formula  symmetry  theory  energy of formation [eV/atom]
MoPt₃S₈  C2/m  rev-vdW-DF2  -0.47
La₂Ir₃Pd₄  Fmmm  r²SCAN  -0.58
KGaOSe  Pmm2  r²SCAN  -1.29
MgNa2SiSe4  I-42m  r²SCAN  -1.05